DFT results

When the (001) surface of LiScF4 [I41/a] (5.0 Å film) is calculated with r2SCAN+rVV10, the ionization potential is 9.6 eV.
We ran mBEEF on a free-standing 2D crystal of trigonal lithium palladium iodide (Li2PdI6) [P-31m] (1 monolayer) and found that its ionization potential is 6.6 eV.
When the (110) surface of SiN2 [Pa-3] (7.9 Å film) is calculated with HSE, the ionization potential is 6.2 eV.
When the (1 0 1) surface of tetragonal BrCl2RbSr [P4/mbm] (slab thickness = 9.4 Å) is calculated with r²SCAN, the ionization potential is 6.8 eV.
When the (0 0 1) surface of monoclinic O4SrTe [C2/c] (slab thickness = 6.2 Å) is calculated with HSE, the ionization potential is 7.3 eV.
When the (0 0 1) surface of tetragonal Ca5Se4Te [I4/m] (slab thickness = 9.0 Å) is calculated with HSE, the ionization potential is 5.2 eV.
When the (1 0 0) surface of monoclinic As2GaIn5Sb4 [C2] (slab thickness = 20.1 Å) is calculated with r²SCAN, the ionization potential is 4.7 eV.
We ran HSE on the (10-10) surface of trigonal cadmium gallium hafnium oxide (CdGa2HfO6) [P-3m1] (slab thickness = 8.9 Å) and found that its ionization potential is 6.6 eV.
When the (0 1 0) surface of monoclinic Ga2O7Si2 [P2_1/c] (slab thickness = 9.4 Å) is calculated with GGA-PBEsol, the ionization potential is 7.8 eV.
We ran LDA on the (11-20) surface of MgPb2S2Se [P-3m1] (8.1 Å film) and found that its ionization potential is 5.1 eV.
We ran LDA on the (11-20) surface of 2H-YCuO2 [P63/mmc] (8.8 Å film) and found that its ionization potential is 4.2 eV.
When the (1 0 0) surface of monoclinic GeO4Ti [C2/m] (slab thickness = 14.0 Å) is calculated with HSE, the ionization potential is 7.2 eV.
We ran rev-vdW-DF2 on the (0 1 0) surface of orthorhombic La2STe2 [Cmc2_1] (slab thickness = 8.8 Å) and found that its ionization potential is 4.1 eV.
When the (1 0 1) surface of tetragonal barium aluminum telluride (BaAl2Te4) [P4/nbm] (slab thickness = 13.1 Å) is calculated with N12, the ionization potential is 5.0 eV.
We ran HSE on the (1 0 0) surface of monoclinic AsFeSe [P2_1/c] (slab thickness = 10.7 Å) and found that its ionization potential is 5.4 eV.
When a free-standing 2D crystal of monoclinic BiSbSnTe4 [P2/m] (1 monolayer) is calculated with LAK, the ionization potential is 4.8 eV.